Compound  Symmetry  Case  Method  Remark  Result
perovskite (BaZrO<sub>3</sub>)_8 cell with 1 O missing and In occupying 2 of the Zr positions  -  lowest arrangement found, stress-free, space group Pmm2, pseudocubic axes a ≤ b ≤ c  r2SCAN+rVV10  not checked against measurements; the cell is polar, so this may be a frozen ferroelectric's response; its symmetry isn't settled; includes local shifts around the defects  polarization estimated from nominal ionic charges 1.0 μC/cm²
the reaction MoO2(CH3)I* + H* → MoO2I* + CH4* on Mo(111)  -  -  optB88-vdW//rev-vdW-DF2  the same calculation in rev-vdW-DF2 missed its lab check  activation energy E<sub>a</sub> (reference: reactants adsorbed separately) 0.86 eV
the reaction AlH3(N(CH3)3)* → AlH2(N(CH3)3)* + H* on Al-terminated θ-CuAl2(001) precovered with 1.1 iPr-amd per nm²  -  1.83 nm² cell, iPr-amd: N,N'-diisopropylacetamidinate  harmonic transition-state theory on rev-vdW-DF2  this method missed its lab check on clean surfaces' barriers; the saddle is mainly another motion than the bond's breaking; may be too fast, as any rise to the separated fragments isn't counted  200 °C forward rate constant, log10(k/s⁻¹) 7.7; 300 °C forward rate constant, log10(k/s⁻¹) 8.7; 400 °C forward rate constant, log10(k/s⁻¹) 9.5; log10(s<sub>r</sub>) at 300 °C, with s<sub>r</sub> the reactive sticking coefficient without blocking by the layer 0.0
amorphous Al<sub>2</sub>O<sub>3</sub> capped with amorphous ZrO<sub>2</sub>  -  O atom (bonded to 3 Al at 1.73 to 1.83 Å; 4.3 Å from the defect's centre; 3.1 Å into the amorphous Al2O3 from the interface) at an O vacancy (charge 0; 0.5 Å into the amorphous Al2O3 from the interface) in a stack  HSE06 hybrid DFT  one small model of the interface  q_O (IAO, ground state) -0.92 e
Ru  #194  random substitution of ruthenium by niobium, 3.1 per 100 lattice sites  r2SCAN on PBEsol geometries  -  electronic density of states at the Fermi energy, N(E<sub>F</sub>) 0.78 states/(eV atom)
PtAl<sub>2</sub>  #225  bound B–vacancy pair, with the vacancy on the Pt site,, B next to 8 Al  r2SCAN meta-GGA  rough, from a coarse k-mesh  relaxation volume ΔV<sub>rel</sub> -12.5 Å3
Si  -  Tc substitutional, net spin 1 μB at charge 0 and 0 μB at charge -1  r2SCAN meta-GGA  -  mass-weighted displacement ΔQ between charge states 0 and -1 0.60 amu^½ Å; largest atom displacement on changing charge state, 0/-1 0.04 Å
cubic SrTiO3 (Pm-3m) with H on 2.08% of the O sites (1.0×10²¹ cm⁻³)  -  periodic array of neutral dopants, at the undoped r2SCAN lattice, no spin-orbit coupling  HSE06 on r2SCAN geometries  not checked against measurements  number of conduction electrons per impurity atom 1; theoretical host bandgap before doping 3.306 eV
low-density non-crystalline InGaZnO<sub>4</sub> (mass density 5.24 g/cm³)  -  O atom (of a hydroxyl; neighbours Zn at 1.97 Å (which has 4 O), In at 2.12 Å (4 O), In at 2.49 Å (6 O); H at 0.975 Å; 0.97 Å from the defect) at interstitial H (charge +1; as a hydroxyl; nearest metals Zn at 2.4 Å, In at 2.6 Å, In at 2.9 Å, In at 3.1 Å and Ga at 3.2 Å)  r2SCAN with a full core hole  such values missed their lab check; a learned potential made the glass  O K-edge NEXAFS onset shift referenced to the same atom without the defect 2.70 eV; O K-edge XANES centroid shift (same atom, with defect minus without) 0.74 eV
substitutional hydrogen on an oxygen site, H_O, in amorphous indium gallium magnesium oxide (In:Ga:Mg = 1:1:1)  -  charge +1, with H bonded to In at 1.79 Å, In at 1.97 Å, and 2.51 Å from the nearest O  r2SCAN meta-GGA  a learned potential made the glass; this method's wavenumbers just missed their lab check  highest harmonic vibrational frequency of H 1623 cm-1; net Bader charge of H -0.43 e
amorphous oxide of Ga and Zn in the atomic ratio 5:1  -  O atom (neighbours Ga at 1.83 Å (which has 4 O), Ga at 1.96 Å (5 O), Ga at 1.97 Å (5 O)), defect-free, quenched sample 7  HSE06 ΔSCF on r2SCAN geometries  not checked against measurements; a learned potential made the glass  O 1s BE shift vs. mean O BE of the defect-free film -0.46 eV
an intermediate of the gas-phase ligand exchange MoH(O)2Cl + BH3 → MoH2(O)2 + BH2Cl  -  singlet, whose only reacting bonds are the old Mo-Cl and the new Mo-H, off the path  r2SCAN-D4//ωB97X-D3(BJ)  not checked against measurements  enthalpy at 298 K with respect to the infinitely separated reactants -144.6 kJ/mol
bare TiO<sub>2</sub>(110) in the rutile structure  -  ordered monolayer of the phosphonic acid C11H25O4P (R-PO(OH)2 → RPO3H* + H*, R = 11-hydroxyundecyl, H* on a surface anion), 3.49 molecules per nm², 2 per cell  rev-vdW-DF2  this kind of calculation missed its lab check; sensitive to the slab's thickness; such tilts were far too large; protons moved, so the layer isn't quite the equation's product  average tilt of the tails away from the perpendicular to the surface 52 °
(101) surface of α-cristobalite SiO<sub>2</sub> bearing 2.4 trimethylsiloxy and 2.4 OH groups per square nanometer  -  Zn atom (in a molecule with no bond to the surface; bonded to 2 C) of intact adsorbed ZnEt2, coverage 0.61 per nm²  HSE06 ΔSCF on r2SCAN+rVV10 geometries  not checked against measurements; one of several forms of this termination  Zn 2p3/2 binding energy shift with respect to the Zn atom bonded to 2 C in ZnEt2 vapour -1.64 eV
polar Pca2₁ phase of ZrO<sub>2</sub> with 3.12 cat.% Ca and 3.12 cat.% W  -  stress-free, one quasi-random Zr30CaWO64 cell  r2SCAN+rVV10  -  cell volume per cation 33.98 Å3; d<sub>polar</sub>, anion average, referenced to fluorite sites 0.284 Å
surface reaction N<sub>2</sub>O* → N<sub>2</sub>* + O* over Rh(111) in the presence of 1.9 adsorbed acac groups per nm²  -  1.57 nm² cell, acac: acetylacetonate  r2SCAN+rVV10//rev-vdW-DF2  the same calculation in rev-vdW-DF2 missed its lab check on clean surfaces' barriers; the slab's lower magnetic state isn't used; the clean surface's cell may differ in width  E<sub>TS</sub>(covered) − E<sub>TS</sub>(clean), both relative to the gas phase -0.15 eV